Computed values

Crystal; Case; Theory; Remark; Result
gas-phase reaction e + InOBr → InBr + O⁺ + 2e; -; CCSD(T)//ωB97X-D3(BJ); not checked against measurements; thermodynamic threshold energy at 0 K 15.79 eV
gas-phase reaction AlEt3(NHMe2) → AlEt3 + HNMe2; -; PBE0-D3(BJ); this method missed its lab check; "bond dissociation enthalpy (BDE) at 298 K 116.4 kJ mol⁻¹; entropy of reaction, ΔS_rxn (T = 298 K, P = 1 bar) 181 J/(mol K)"
the gas-phase reaction Fe(PF3)3 → Fe(PF3)2 + PF3; -; a collision-limit estimate on ωB97M(2)//PBE0-D3(BJ); not checked against measurements; "maximum possible log10 k∞ at 200 °C, k∞ in s⁻¹ -1.3; maximum possible log10 k∞ at 300 °C, k∞ in s⁻¹ 2.4; maximum possible log10 k∞ at 400 °C, k∞ in s⁻¹ 4.9"
Rh_6/θ-TaN(0001) with 1 ML NH occupying the next N sites; lowest-energy flat-lying configuration; PBEsol; "a lower flat form between the capping groups may have been missed; the program warned about an electronic state; an idealized termination; the flat form isn't level"; "smallest Rh-Rh separation within the cluster 2.31 angstrom; shortest bond length to surface H 2.00 angstrom; total Bader charge of the cluster -0.17 e; sum of the Hirshfeld spin moments of the cluster atoms 4.1 μB; E_adh, frozen free-cluster reference (positive = bound) 1.35 eV"